Simulation summary

BaIn2 (Imma, orthorhombic) / r²SCAN / energy of formation -0.66 eV per atom
CaPbTe2 (P4/mmm, tetragonal) / r²SCAN+rVV10 / energy of formation -1.20 eV per atom